Computed values

Sn2S3Te (C2) by r2SCAN → unit-cell parameter a 11.60 Å, b 6.010 Å, lattice parameter c 6.325 Å, ρ_calc 3.958 g cm⁻³, nearest-neighbor distance averaged over all atoms 2.473 Å, interaxial angle β in the conventional cell 118.6 deg
MnFeCo (I4mm, no. 107) by PBEsol → unit-cell parameter a 2.781 Å, lattice parameter c 8.466 Å, ρ_calc 8.607 g cm⁻³, nearest-neighbor distance averaged over all atoms 2.414 Å, avg. distance from Co to its 8 NNs 2.416 Å